Simulation summary

Task: estimate the PBEsol result for LaCdPS (R-3m) (on the lattice of LaZnPS).
Answer: CBM effective mass 0.25 m₀

Q: What does LDA give for AuAlBrI3 (P1)?
A: The CBM effective mass is 0.29 m₀.

Task: estimate the r2SCAN result for Al2SnSe (I-42d) (remark: doubtful).
Answer: CBM effective mass 0.11 m₀

Q: What does PBEsol give for AlAs (Pa-3) (on the lattice of GaAs)?
A: The CBM effective mass is 0.05 m₀.
In the lab, unstrained AlAs (F-43m) shows an electron mass of 0.71 m_e (density-of-states, X minimum).

Task: estimate the HSE06 result for chalcopyrite CuGaS2.
Answer: CBM effective mass 0.20 m₀
Measurements on it find an electron mass of 0.13 m_e (phase-shift-difference).

Task: estimate the HSE06 result for Yb2O2S (P-3m1) (at 3 GPa) (remark: doubtful).
Answer: CBM effective mass 0.49 m₀

Task: estimate the SOGGA result for Ga4Al3As7 (R3) (at 6 GPa).
Answer: CBM effective mass 0.31 m₀

Q: What does r2SCAN give for Hf2GeSiO8 (I-4)?
A: The CBM effective mass is 1.40 m₀.

Task: estimate the EV93 result for CO2-III (Cmce) (at 1 GPa).
Answer: CBM effective mass 0.75 m₀

Q: What does PBEsol give for Pb2SnTiO6 (Fm-3m) (+1.5% biaxial strain in the (001) plane)?
A: The CBM effective mass is 0.27 m₀.

Task: estimate the LDA result for Se2S (P1) (-3.6% biaxial strain in the (001) plane).
Answer: CBM effective mass 0.39 m₀

Task: estimate the HSE06+D3 result for C8H10N2O6 (P1) (at 4.5 GPa) (remark: doubtful).
Answer: CBM effective mass 3.19 m₀